Calculated properties

| Crystal | Symmetry | Method | Result |
|---|---|---|---|
| ZnGeO3 | #12 | PBEsol | average distance d_avg from Ge to the 6 nearest atoms 1.918 Å |
| SiGe3O8 | Immm | LDA | average distance d_avg from Ge to the 6 nearest atoms 1.874 Å |
| SnGeSb2SeTe4 | #8 | r2SCAN | average distance d_avg from Ge to the 6 nearest atoms 3.052 Å; average distance d_avg from Sn to the 6 nearest atoms 3.113 Å |
| Y2Re4SiGeC2 | #38 | PBEsol | average distance d_avg from Ge to the 6 nearest atoms 2.515 Å |